Simulation summary

At the r2SCAN level, Mn3Mo/a-HfO2 (remark: a learned potential made the glass; this method failed a lab check: effective work function on HfO₂) shows an effective work function (EWF) of 4.004 eV. At the r²SCAN+rVV10 level, the 2D heterostructure HgI2/MoSSe shows an Eb of 11.39 meV/Å^2, an interlayer distance of 3.611 Å and an interface dipole (ID) of 0.017 eV.